DFT results

| Compound | Symmetry | Case | Theory | Remark | Result |
|---|---|---|---|---|---|
| molybdenum (Mo) | #229 | decohesion at a (100) layer of silicon atoms substituting for molybdenum, Si areal density 2.52 nm⁻², i.e. 1 per 4 in-plane primitive cells, uncharged cell, interlayer spacing 1.58 Å at the cut | r2SCAN+rVV10 on r2SCAN geometries | not checked against measurements; r2SCAN probably overstates the clean faces' magnetism | change in the rigid work of separation per Si atom (from the pure crystal's) -1.60 eV; peak traction (in rigid separation, estimated at r2SCAN's peak opening) 42.6 GPa; relative change in the peak traction (from the pure crystal's, estimated at r2SCAN's peak opening) -4.5 % |
| pristine (10-10) face of GaN | - | ordered monolayer of the carboxylic acid C3H6O2 (R-COOH → RCOO* + H*, R = ethyl, H* on a surface anion), molecular coverage 2.43 nm⁻², 2 per periodic cell | rev-vdW-DF2 | not checked against measurements | reaction energy per molecule (from the uncoated surface and the gas, negative if favourable) -3.52 eV; reaction energy per area (from the uncoated surface and the gas, negative if favourable) -8.6 eV/nm² |
| Pbcn HfO2 (100) slab in vacuum (6 cation layers) | - | orientation given for a 4.9 × 5.7 × 5.2 Å bulk cell, each surface with 1 NH in place of 1 O per 30 Å² | r2SCAN on r2SCAN+rVV10 geometries | not checked against measurements; it may have no barrier to the lower form; only metastable | surface energy (mean of both faces, relative to the crystal and free NH3 and H2O at 0 K) 2.85 J/m2; energy relative to the bulk monoclinic (P21/c) phase and free NH3 and H2O at 0 K 973.5 meV per cation; energy change from the bare film (per O replaced by NH, taking up NH3 and giving off H2O, negative if favorable) 1.362 eV |
| pristine (10-10) face of AlN | - | ordered monolayer of the amine C6H7N (R-NH2 → RNH2*, R = phenyl), molecular coverage 3.24 nm⁻², 1 per periodic cell | BEEF-vdW on rev-vdW-DF2 geometries | not checked against measurements; protons moved, so the layer isn't quite the equation's product | reaction energy per molecule (from the uncoated surface and the gas, negative if favourable) -2.73 eV |
| amorphous mixed oxide of indium, gallium and zinc in the atomic proportions 2:1:2 | - | In atom (bonded to 6 O; to 5 O without the defect; 3.71 Å from the defect) at an O vacancy (charge +2; the missing O was bonded to 3 In; nearest metals In at 2.3 Å, In at 2.4 Å, In at 2.5 Å, Zn at 3.2 Å and In at 3.4 Å) | LAK on r2SCAN geometries | such values missed their lab check, which had only other elements; a learned potential made the glass; includes a lasting rearrangement of the glass | quadrupole coupling C_Q of ¹¹⁵In -227 MHz |
| bare, unpassivated (101) surface of the anatase polymorph of TiO2 | - | C atom (bonded to 2 O and C) of intact adsorbed EtCOOH, surface coverage 0.86 nm⁻² | r2SCAN on r2SCAN+rVV10 geometries | - | Bader charge of C (ground state) 1.62 e |
| gas-phase dissociative electron attachment e⁻ + NbF4(OiPr) → NbF3(OiPr)⁻ + F | - | - | B2GP-PLYP-D3(BJ)//ωB97X-D3(BJ) | not checked against measurements | thermochemical threshold energy at 0 K 4.30 eV |
| the reaction SiH2Cl2* → SiH2Cl* + Cl* on Si-terminated IrSi(011) (axes b < a < c) precovered with 5.1 F per nm² | - | 1.57 nm² cell | harmonic transition-state theory on RPBE//rev-vdW-DF2 | only an estimate, as no saddle converged | log10 of the backward rate constant in s⁻¹ (300 °C, per site at unit coverages) 6.8 |
| amorphous SiO2 with 4.1×10¹⁴ OH/cm² | - | reaction O-H* + O-Co(iPr-amd)* → (O)2Co* + HiPr-amd (later ligand exchange; following O-H* + Co(iPr-amd)2 → O-Co(iPr-amd)* + HiPr-amd; the grafted Co is bonded to one O of the surface; iPr-amd = N,N'-diisopropylacetamidinato), 1.45 nm² slab cell | transition-state theory on RPBE//r2SCAN+rVV10 | r2SCAN+rVV10 missed its lab check on barriers; a spin crossing wasn't calculated; may be largely strain; one patch of a glass that a learned potential made; the products lie above the transition state; the reference surface isn't in its lowest form | log10 of the rate constant of crossing the barrier in s⁻¹ (from the start of the path, 100 °C) 11.9; log10 of the rate constant of crossing the barrier in s⁻¹ (from the start of the path, 200 °C) 12.0; log10 of the rate constant of crossing the barrier in s⁻¹ (from the start of the path, 300 °C) 12.1; log10 of the rate constant of crossing the barrier in s⁻¹ (from the start of the path, 400 °C) 12.1 |
| aqueous reaction CH3C(O)OOH + SiF3(SiH(SiH3)2) → CH3COOH + SiF3(OSiH(SiH3)2) | - | 1 mol dm⁻³ in pure water, undissociated forms, no explicit solvent | ωB97M-V/SMD//B3LYP-D4 | checked against only a few measurements | Gibbs energy of reaction at 25 °C -513.3 kJ/mol; electronic energy of reaction -519.9 kJ/mol |
| Al3Os2 | #139 | freestanding (001) thin film (t = 2.12 nm), slab of 15 atomic planes cleaved to leave Al 1.26 Å above the underlying Os plane on each face, conduction along [010] at 300 K | PBEsol on rescaled r2SCAN geometries | not checked against measurements | ballistic conductance per width (Fermi level shifted by -0.2 eV) 20.1 G₀/nm; ballistic conductance per width (Fermi level shifted by -0.1 eV) 16.4 G₀/nm; ballistic conductance per width (Fermi level shifted by +0.1 eV) 13.0 G₀/nm; ballistic conductance per width (Fermi level shifted by +0.2 eV) 11.8 G₀/nm |
| cobalt (0001) surface, bare before adsorption, with 4.8 × 10¹⁴ Cl atoms/cm² adsorbed | - | removal of one surface atom as Co(g), lateral cell area of 0.63 nm² | r2SCAN+rVV10 | not checked against measurements; an upper bound | removal energy (at the easiest site found, with any ligands taken from the surface) 5.87 eV |
| Th diffusion in Ir (bulk) | - | - | r2SCAN | this method missed its lab check | activation energy including any defect formation 3.00 eV |
| monoclinic zirconium dioxide | #14 | yttrium-tantalum pair (YZr–TaZr), charge -1, spin 1/2, about C1 symmetry, nucleus: Zr with 7 O at 2.01 to 2.31 Å, 3.93 Å from the atom with the most spin | PBEsol on HSE06 geometries | hardly checked against measurements for such a metal; the isotropic part is numerically unsure by about 3 MHz; the isotropic part lacks core polarization | isotropic ⁹¹Zr hyperfine coupling a 5.83 MHz |
| cubic perovskite STO | - | scandium on the strontium site (ScSr), chemical potentials referenced to the elemental phases | HSE06 | a hybrid suits this metal reservoir poorly; not checked against measurements | formation energy with Fermi level in mid gap -1.20 eV; most stable charge with Fermi level in mid gap 1 e; formation energy with Fermi level at valence band top (charge +1) -2.87 eV |
| non-crystalline Ga-Zn oxide of metal composition Ga:Zn = 1:5 | - | O atom (bonded to 2 Ga and 1 Zn; to 2 Ga and 2 Zn without the defect; 2.78 Å from the defect) at an O vacancy (charge +2; the missing O was bonded to 2 Ga and 1 Zn; nearest metals Zn at 2.3 Å, Ga at 2.9 Å, Ga at 2.9 Å, Zn at 3.0 Å and Zn at 3.2 Å) | r2SCAN | such values missed their lab check; a learned potential made the glass; includes a lasting rearrangement of the glass | quadrupole coupling C_Q of ¹⁷O 6.02 MHz; field-gradient asymmetry η 0.27 |
| polar Pca2₁ HfO2 with anion-site N at 3.12% and charge-compensating O vacancies at 1.56% of the O sites | - | (111) film, biaxial strain of +2%, Hf32O61N2 cell, uniform switching in which the structure passes through the tetragonal phase | r2SCAN | the same calculation in r2SCAN+rVV10 missed its lab check; the tetragonal structure is distorted; real films switch at far lower fields | intrinsic coercive field from the path's steepest slope (forward) 12.8 MV/cm; intrinsic coercive field from the path's steepest slope (backward) 12.0 MV/cm |
| amorphous In-Ga-Zn oxide (In:Ga:Zn = 1:2:1) | - | O atom (bonded to 1 In and 2 Ga; to 2 In and 2 Ga without the defect; 3.22 Å from the defect) at interstitial H (charge +1; as a hydroxyl; nearest metals Ga at 2.3 Å, Ga at 2.4 Å, In at 2.8 Å, Ga at 2.9 Å and In at 3.0 Å) | LAK on r2SCAN geometries | such values missed their lab check; a learned potential made the glass; includes a lasting rearrangement of the glass | quadrupole coupling C_Q of ¹⁷O 4.80 MHz |
| amorphous mixed oxide of indium, gallium and zinc in the atomic proportions 5:1:3 | - | In atom (bonded to 6 O at 2.11 to 2.51 Å), quenched, defect-free, sample ID 6 | r2SCAN | such values missed their lab check, which had only other elements; a learned potential made the glass; the sign means little, as η is near 1 | quadrupole coupling C_Q of ¹¹⁵In -198 MHz; field-gradient asymmetry η 0.99 |
| Ru(0001) with hcp-site O at one-quarter-monolayer coverage in a (2×2) arrangement | - | band of the symmetric W-F stretch of F bonded to W (one mode per cell) at the reacting site after the step WF6 → WF5* + F*, lateral cell size 1.0 nm² | PBEsol | such values missed their lab check in r2SCAN+rVV10; the product may have lower forms | harmonic wavenumber 716 cm-1 |
| intermediate in the gas-phase protonolysis reaction RhF6 + CH3SH → Rh(CH3S)F5 + HF | - | S = 3/2, reacting bonds limited to Rh-F (old) and H-F (new) | PW6B95-D3(BJ)//ωB97X-D3(BJ) | not checked against measurements | enthalpy at 298 K relative to the separated reactants -252.4 kJ/mol |
| non-crystalline Ga-Zn oxide of metal composition Ga:Zn = 5:1 | - | O atom (bonded to 3 Ga and 1 Zn; to 3 Ga without the defect; 3.50 Å from the defect) at an O vacancy holding one H (charge +1; as H on metal; the missing O was bonded to 3 Ga; nearest metals Ga at 1.6 Å, Ga at 2.0 Å, Ga at 3.0 Å, Ga at 3.1 Å and Zn at 3.3 Å) | LAK on r2SCAN geometries | such values missed their lab check; a learned potential made the glass; includes a lasting rearrangement of the glass | quadrupole coupling C_Q of ¹⁷O 3.73 MHz |
| bare Cu(110) surface | - | ordered monolayer of the amine C8H19N (R-NH2 → RNH2*, R = octyl), molecular coverage 4.46 nm⁻², 2 per periodic cell | r2SCAN+rVV10 on rev-vdW-DF2 geometries | not checked against measurements | work function of the uncoated surface 4.55 eV |
| amorphous InGaZnO4 generated with a cooling rate of 270 K/ps | - | O atom (neighbours Ga at 1.79 Å (which has 4 O), Zn at 2.01 Å (5 O), In at 2.06 Å (6 O)), pristine, quenched model 8, 1 eV broadening, energies calibrated against the measured ZnO peak | r2SCAN with half a core hole | not checked against measurements; a learned potential made the glass | peak cross-section of the O K-edge absorption (1st of 4 peaks) 0.99 Mb; peak cross-section of the O K-edge absorption (2nd of 4 peaks) 0.93 Mb; peak cross-section of the O K-edge absorption (3rd of 4 peaks) 0.74 Mb; peak cross-section of the O K-edge absorption (4th of 4 peaks) 0.70 Mb |